CoIn₃ (P4₂/mnm), DFT-r2SCAN optimised crystal structure by HSE06 -> product ρλ of resistivity and mean free path (constant mean free path, along a) 45.6 ×10⁻¹⁶ Ω m², product ρλ of resistivity and mean free path (constant mean free path, along c) 43.0 ×10⁻¹⁶ Ω m², product ρλ of resistivity and mean free path (constant mean free path, from the conductivity's mean over directions) 44.7 ×10⁻¹⁶ Ω m²
Hf₉Ni₁₁ (I4/m), DFT-r2SCAN optimised crystal structure by PBEsol -> product ρλ of resistivity and mean free path (constant mean free path, along a) 21.9 ×10⁻¹⁶ Ω m², product ρλ of resistivity and mean free path (constant mean free path, along c) 22.9 ×10⁻¹⁶ Ω m², product ρλ of resistivity and mean free path (constant mean free path, from the conductivity's mean over directions) 22.2 ×10⁻¹⁶ Ω m²
Zr2InN (P63/mmc), r2SCAN structure by r2SCAN -> product ρλ of resistivity and mean free path (constant mean free path, along a) 19.0 ×10⁻¹⁶ Ω m², product ρλ of resistivity and mean free path (constant mean free path, along c) 16.2 ×10⁻¹⁶ Ω m², product ρλ of resistivity and mean free path (constant mean free path, from the conductivity's mean over directions) 18.0 ×10⁻¹⁶ Ω m²
ε-dititanium nitride (P4₂/mnm) by TASK (remark: not checked against measurements) -> product ρλ of resistivity and mean free path (constant mean free path, along a) 20.7 ×10⁻¹⁶ Ω m², product ρλ of resistivity and mean free path (constant mean free path, along c) 7.34 ×10⁻¹⁶ Ω m², product ρλ of resistivity and mean free path (constant mean free path, averaged over directions) 12.9 ×10⁻¹⁶ Ω m²
Ti5Ge3 (P63/mcm), r2SCAN structure by r2SCAN with spin–orbit coupling -> product ρλ of resistivity and mean free path (constant mean free path, along a) 28.9 ×10⁻¹⁶ Ω m², product ρλ of resistivity and mean free path (constant mean free path, along c) 17.0 ×10⁻¹⁶ Ω m², product ρλ of resistivity and mean free path (constant mean free path, from the conductivity's mean over directions) 23.5 ×10⁻¹⁶ Ω m²
BaCu (P63/mmc), r2SCAN structure by PBEsol (remark: without dispersion, so weakly bound layers or chains may lie too far apart) -> product ρλ of resistivity and mean free path (constant mean free path, along a) 31.1 ×10⁻¹⁶ Ω m², product ρλ of resistivity and mean free path (constant mean free path, along c) 35.4 ×10⁻¹⁶ Ω m², product ρλ of resistivity and mean free path (constant mean free path, from the conductivity's mean over directions) 32.4 ×10⁻¹⁶ Ω m²
Ni3B (Pnma), r2SCAN structure, axes c < a < b by r2SCAN -> product ρλ of resistivity and mean free path (constant mean free path, along a) 15.9 ×10⁻¹⁶ Ω m², product ρλ of resistivity and mean free path (constant mean free path, along b) 8.48 ×10⁻¹⁶ Ω m², product ρλ of resistivity and mean free path (constant mean free path, along c) 9.61 ×10⁻¹⁶ Ω m², product ρλ of resistivity and mean free path (constant mean free path, from the conductivity's mean over directions) 10.5 ×10⁻¹⁶ Ω m²
L12 ZrRh3 (Pm-3m) by PBEsol (remark: not checked against measurements) -> product ρλ of resistivity and mean free path (constant mean free path) 7.08 ×10⁻¹⁶ Ω m²